{"formula": "H-terminated Si(110) (apart from the reaction site)", "case": "band of the antisymmetric deformation of SiH3 bonded to Si (2 modes per cell) at the reacting site before the step Si2H5* → SiH* + SiH4(g) (at two bonded surface atoms (Si-Si2H5 and Si-H)), cell covering 1.3 square nanometres", "xc": "rev-vdW-DF2", "remark": "not checked against measurements", "IR intensity per cell from the dynamic dipole normal to the surface [km/mol]": 34}
{"formula": "a-SiO2 with 4.1 surface OH sites per nm²", "case": "band of the rock of CH3 bonded to N (the 3rd highest in wavenumber of 3 such; 4 modes per cell) at the reacting site before the step O-H* + O-Hf(C5H5)(NMe2)2* → (O)2Hf(C5H5)(NMe2)* + HNMe2 (earlier: HfCp(NMe2)3 binds at O-H and loses NMe2 as HNMe2), cell covering 1.5 square nanometres", "xc": "PBEsol", "remark": "not checked against measurements; one small patch, and a learned potential made the glass; rough, from few k-points", "in-plane IR intensity per cell (x + y) [km/mol]": 9.1}